[AuCl(OH)]⁻(aq), linear, S = 0; B3LYP-D4/C-PCM with no outer waters; harmonic wavenumber of the highest-frequency mode: 3786 1/cm
[Ta(C<sub>6</sub>H<sub>5</sub>O<sub>7</sub>)(OH)<sub>3</sub>]⁻(aq), distorted octahedral, singlet, ligand bound by 1 alcohol O and 2 carboxyl O, protonated at carboxyl O; ligand, in any protonation state: citrate; B3LYP-D4/C-PCM with no outer waters; harmonic wavenumber of the highest-frequency mode: 3821 1/cm
[Ru(C<sub>3</sub>H<sub>6</sub>NO<sub>2</sub>)(H<sub>2</sub>O)<sub>4</sub>]²⁺ in aqueous solution, octahedral, doublet, ligand bound by 1 amine N and 1 carboxyl O; ligand, in any protonation state: L-alaninate; B3LYP-D4/C-PCM with no outer waters; harmonic wavenumber of the highest-frequency mode: 3794 1/cm
C<sub>3</sub>H<sub>7</sub>NO<sub>2</sub>S(aq), singlet, protonated at amine N and thiol S; ligand, in any protonation state: L-cysteinate; B3LYP-D4/C-PCM with no outer waters; harmonic wavenumber of the highest-frequency mode: 3489 1/cm
[Fe(NCS)(H<sub>2</sub>O)<sub>5</sub>]²⁺ in aqueous solution, octahedral, sextet, ligand bound by 1 N; ligand, in any protonation state: thiocyanate; B3LYP-D4/C-PCM with no outer waters; harmonic wavenumber of the highest-frequency mode: 3811 1/cm
[Ga(NH<sub>3</sub>)<sub>4</sub>(H<sub>2</sub>O)<sub>2</sub>]³⁺ complex in water, six-coordinate octahedral, total spin 0; B3LYP-D4/C-PCM with no outer waters; harmonic wavenumber of the highest-frequency mode: 3805 1/cm
[Ga(HO<sub>2</sub>)(OH)(H<sub>2</sub>O)<sub>4</sub>]+ (solvent: water), octahedral, singlet, ligand bound by 1 O, protonated at O; ligand, in any protonation state: peroxide; B3LYP-D4/C-PCM with no outer waters; harmonic wavenumber of the highest-frequency mode: 3818 1/cm
aqueous [LaF<sub>5</sub>]²⁻ ion, trigonal bipyramidal, spin multiplicity 1; B3LYP-D4/C-PCM with no outer waters; harmonic wavenumber of the highest-frequency mode: 362 1/cm
aqueous [CrF2(OH)3(H2O)]²⁻, octahedral, quartet; B3LYP-D4/C-PCM with no outer waters; harmonic wavenumber of the highest-frequency mode: 3819 1/cm
aqueous [SiF5(H2O)]⁻, octahedral, singlet; B3LYP-D4/C-PCM with no outer waters; harmonic wavenumber of the highest-frequency mode: 3804 1/cm
[GaF<sub>2</sub>(OH)(H<sub>2</sub>O)<sub>3</sub>] (solvent: water), six-coordinate octahedral, total spin 0; B3LYP-D4/C-PCM with no outer waters; harmonic wavenumber of the highest-frequency mode: 3827 1/cm
[MoCl<sub>2</sub>(OH)<sub>2</sub>(H<sub>2</sub>O)<sub>2</sub>]⁻(aq), octahedral, S = 3/2; B3LYP-D4/C-PCM with no outer waters; harmonic wavenumber of the highest-frequency mode: 3810 1/cm
aqueous [PbCl2(H2O)], trigonal pyramidal, singlet; B3LYP-D4/C-PCM with no outer waters; harmonic wavenumber of the highest-frequency mode: 3814 1/cm
aqueous [Sb(C6H4O2)(OH)2]⁻, seesaw, singlet, ligand bound by 2 phenolic O; ligand, in any protonation state: catecholate; B3LYP-D4/C-PCM with no outer waters; harmonic wavenumber of the highest-frequency mode: 3768 1/cm
SO<sub>3</sub>²⁻ in water, singlet; ligand, in any protonation state: sulfite; B3LYP-D4/C-PCM with no outer waters; harmonic wavenumber of the highest-frequency mode: 902 1/cm
[Ru(NH<sub>3</sub>)<sub>4</sub>(OH)(H<sub>2</sub>O)]+ (solvent: water), six-coordinate octahedral, total spin 0; B3LYP-D4/C-PCM with no outer waters; harmonic wavenumber of the highest-frequency mode: 3792 1/cm